DFT results

1. one O₂ molecule on an unsupported monolayer of h-BN perforated by an N-centred four-atom vacancy cluster with 6 singly H-capped rim atoms: r2SCAN+rVV10 zero-point contribution to the permeation TS energy with respect to the isolated gas-phase species 0.045 eV